N₂ on the bare rhodium (111) surface, non-dissociative adsorption, θ = 1.01 nm⁻² by RPBE => minimum N-Rh distance between adsorbate N and surface Rh 1.94 Å